Computed values

| compound | symmetry | system | method | remark | ΔHf [eV/atom] |
|---|---|---|---|---|---|
| BaZn2Al5 | Immm | - | SOGGA11 | doubtful: it includes the strain energy of another functional's geometry | -0.20 |
| Fe5Co3B8 | Pmm2 | - | HSE06 | doubtful: it includes the strain energy of another functional's geometry | -0.05 |
| Nb2Pt2S4TeSe3 | P1 | - | PET-OMAD-S (machine-learned potential) | doubtful: it includes the strain energy of another functional's geometry | -0.62 |
| PtGaS | P21 | - | r²SCAN | - | -0.60 |
| Ag4TeSeS6 | P1 | - | TPSS | doubtful: it includes the strain energy of another functional's geometry | 0.07 |
| Zr2InN | Cmcm | - | r²SCAN+SOC | doubtful: it includes the strain energy of another functional's geometry | -1.15 |
| MoCo3Si5 | P3m1 | - | MACE-MPA-0 (machine-learned potential) | - | -0.36 |
| Pt3Pd2Zn4 | P-3m1 | - | HSE06 | doubtful: it includes the strain energy of another functional's geometry | -0.64 |
| α-gallium(II) bromide | - | - | PBEsol | - | -0.88 |
| Ta2NbVN4 | P-6m2 | - | PBEsol | - | -1.30 |
| Ag8Cu | R-3 | - | PBEsol | - | 0.04 |
| Fe5CoAl6 | Cmmm | - | MS-PBEl | doubtful: it includes the strain energy of another functional's geometry | -0.37 |
| SrCaPd2P2 | Pmm2 | - | HSE06 | doubtful: the cell's symmetry or starting geometry may have kept it from a lower structure | -1.11 |
| Ca3La4 | I4/mmm | - | HSE06 | doubtful: it includes the strain energy of another functional's geometry | 0.02 |
| ZrAgAl | Cmcm | - | LDA | doubtful: it includes the strain energy of another functional's geometry | -0.31 |
| Ag6Al | C2/m | - | MACE-MPA-0 (machine-learned potential) | - | -0.04 |
| NbMo2WIr8Al4 | I4/mmm | - | PET-MAD-S 1.6 (machine-learned potential) | - | -0.69 |
| C2Sn5Pb | Pmm2 | - | PBEsol | - | 0.67 |
| KRb3Al4As4O2 | P1 | - | mBEEF | doubtful: it includes the strain energy of another functional's geometry | -1.32 |
| In3Al2Sb5 | I-4m2 | - | rMS-RPBEl | doubtful: it includes the strain energy of another functional's geometry | -0.12 |
| ZrSeTe | P21/m | ultrathin sheet, 1 layer thick | HSE06+D3(BJ) | doubtful: it includes the strain energy of another functional's geometry | -1.10 |
| Cr8C5P3 | C2 | - | mBEEF | doubtful: it includes the strain energy of another functional's geometry | 0.46 |
| In4Sc2Ag5Pd | I4mm | - | r²SCAN | - | -0.24 |
| Zr4C2SbS | P-6m2 | - | PBEsol | - | -1.20 |